Calculations on In2Al3As3P2 in Imm2 with GGA-PBEsol yield an average distance from As to its 4 nearest neighbors of 2.530 angstrom.
Calculations on a 2D form of Hf₃S₅Se in R3, rhombohedral (1 layer) with LDA yield a harmonic average of the effective mass of holes over crystal directions of 0.216 m0.
Calculations on a neutral silicon-on-molybdenum antisite in ordered W₀.₅Mo₀.₅Si₂ in P4/mmm, tetragonal (24-atom cell, from the pure elements) with optB88-vdW yield a formation energy E_f of 5.43 eV.
Calculations on the (100) rutile VO₂ surface in P4₂/mnm, tetragonal (9.1 Å film) with LDA yield a nearest-neighbor distance averaged over all atoms of 1.821 angstrom, a separation of the film's two opposite outermost atomic planes of 8.736 angstrom and a shortest interatomic distance of 1.741 angstrom.
With GGA-PBEsol, we obtain for the neutral oxygen interstitial in A15 Mo₃Si (32-atom cell) a density of electronic states g(E) within roughly 0.4 eV on either side of the Fermi level of 0.471 states/eV per atom.
With GGA-PBEsol, we obtain for Li₄SO₃ in P3m1, trigonal a computed Eg of 0.00 eV.
Calculations on the (001) surface of rock-salt SnTe in Fm-3m (12.6 Å film) with GGA-PBEsol yield a surface energy per unit area of 0.25 J/m².
Calculations on a neutral iron-on-aluminum antisite in Bi₂FeAlO₆ in R3, rhombohedral (40-atom cell, from the pure elements) with GGA-PBEsol (remark: not the ground state) yield a formation energy E_f of 4.47 eV.
With GGA-PBEsol, we obtain for a neutral Hf vacancy in HfZrC2 in R-3m (28-atom cell) an average outward displacement of the defect's nearest neighbors of 0.117 angstrom and a maximum host-atom displacement of 0.119 angstrom.
Calculations on a 2D form of PtS₂ in P3̄m1, trigonal (1 layer) with MS2 yield an E_vac − E_VBM of 6.60 eV.
Calculations on a sheet of TaTe2 in R-3m (2 layers) with r2SCAN+rVV10 yield a density of electronic states g(E) within roughly 0.2 eV on either side of the Fermi level of 0.575 states/eV per atom.
With HSEsol, we obtain for Al5PAs4 in R3m a computed minimum vertical band gap of 2.660 eV.
Calculations on a 2D form of NbMoS₄ in Cm, monoclinic (3 layers) with PBE+D3(BJ) yield a cleavage energy of 0.66 J/m².
With GGA-PBE, we obtain for the (112̄0) In₂AlAsSb₂ surface in P3m1, trigonal (6.7 Å film) a nearest-neighbor distance averaged over all atoms of 2.680 angstrom, a separation of the film's two opposite outermost atomic planes of 5.280 angstrom and a shortest interatomic distance of 2.649 angstrom.
Calculations on the (112̄0) CoPtNi surface in P3m1, trigonal (6.5 Å film) with GGA-PBEsol yield a magnetic moment per atom of 1.01 μB/atom.
With GGA-PBE, we obtain for substitutional bismuth on the silicon site (site 1 of 2) in ordered Ge₁.₅Si₁.₅N₄ in C2, monoclinic (1 in 6) (remark: doubtful: the moment doesn't fit the electron count, so bands are partly filled on this k-mesh) a net magnetic moment of the simulation cell (spin only) of 0.833 μB and a largest on-site spin moment of 0.122 μB.
With GGA-PBEsol, we obtain for the (100) ZrNiSi₂ surface in Pmn2₁, orthorhombic (7.7 Å film) (remark: doubtful: it includes the strain energy of another functional's geometry) a surface energy per unit area of 1.62 J/m².
Calculations on the (101̄0) MgZn2-type Be₂Cr surface (3.6 Å film) with LDA (remark: doubtful: it includes the strain energy of another functional's geometry) yield a surface energy per unit area of 3.43 J/m².
With HSE06@PBE, we obtain for alpha-Ga2O3 in R-3c a computed Eg of 4.41 eV. As measured, it has a band gap of 5.1 eV (α, corundum).
With rev-vdW-DF2, we obtain for BiSb₃Te₆ in Cm, monoclinic a cell volume per atom of 33.2 Å³ per atom.
Calculations on HfZrGe2O8 in I-4 with MACE-MPA-0+D3(BJ) (machine-learned potential) yield a Voigt–Reuss–Hill shear modulus of 94.47 GPa, a polycrystalline Young's modulus (Hill) of 247.9 GPa, a C11 of 400.2 GPa, a C12 of 152.7 GPa, a C13 of 141.4 GPa and a C33 of 318.6 GPa.
With LDA, we obtain for substitutional antimony on the molybdenum site (next to 6 Se) in ordered MoS₀.₅Se₁.₅ in P3m1, trigonal (1 in 8) (remark: doubtful: the moment doesn't fit the electron count, so bands are partly filled on this k-mesh) a computed occupied-unoccupied gap of 0.000 eV.
With GGA-PBE, we obtain for substitutional sulfur on the nitrogen site in Hf₂Mo₂CN in Cmmm, orthorhombic (1 in 4) (remark: doubtful: it includes the strain energy of another functional's geometry) a substitution energy of 2.34 eV.
With PBE+D3(BJ), we obtain for the (010) Al₃BP₄ surface in Cm, monoclinic (3.7 Å film) a computed minimum vertical band gap of 1.925 eV.
Calculations on the (100) ordered In₀.₄Ga₀.₆P₀.₂As₀.₈ surface in I4̄m2, tetragonal (8.2 Å film) with TPSS yield an E_vac − E_VBM of 4.91 eV.
Calculations on the (100) ordered Ga₀.₄Al₀.₆As surface in Imm2, orthorhombic (6.1 Å film) with GGA-PBE yield a nearest-neighbor distance averaged over all atoms of 2.470 angstrom, a separation of the film's two opposite outermost atomic planes of 4.547 angstrom and a shortest interatomic distance of 2.451 angstrom.
Calculations on substitutional bismuth on the hafnium site (4-fold site) in ordered HfSn₀.₅Si₀.₅O₄ in I4̄m2, tetragonal (1 in 4) with B3LYP (remark: doubtful: the k-mesh, or the interpolation on it, may be too coarse) yield a computed largest eigenvalue gap in the neighborhood of the Fermi level of 2.095 eV, a net magnetic moment of the simulation cell (spin only) of 0.500 μB and a largest on-site spin moment of 0.119 μB.
Calculations on the (112̄0) CaZn₂P₂ surface in P3̄m1, trigonal (4.0 Å film) with WC yield an electron affinity χ of 2.90 eV.
With GGA-PBEsol, we obtain for substitutional nitrogen on the carbon site in HfTaC₂ in R3̄m, rhombohedral (7.14% N) a density of electronic states g(E) within roughly 0.4 eV on either side of the Fermi level of 0.263 states/eV per atom.
With HSEsol, we obtain for a neutral missing nitrogen atom (next to 4 Al and 2 Sc) in ordered Sc₀.₂₅Al₀.₇₅N in Pm3̄m, cubic (32-atom cell) (remark: doubtful) a net magnetic moment of the simulation cell (spin only) of 0.000 μB and a largest on-site spin moment of 0.000 μB.
With GGA-PBEsol, we obtain for the (112̄0) CdGeP₂ surface in R3m, rhombohedral (4.0 Å film) a computed Eg of 1.26 eV. Measurements on bulk CdGeP2 (I-42d) find a band gap of 1.8 eV.
Calculations on the (0001) beta-Ge₃N₄ surface in P6₃/m, hexagonal (4.6 Å film) with PBE+D3 (remark: doubtful: it includes the strain energy of another functional's geometry) yield a surface energy per unit area of 2.19 J/m².